First-principles data

## Sn<sub>2</sub>IrHf<sub>6</sub> [P-62m, no. 189]
r2SCAN results
number of electrons in occupied 5p states per Sn atom: 3.0
Sn 5p-band center vs. E<sub>F</sub> (occupied states): -3.09 eV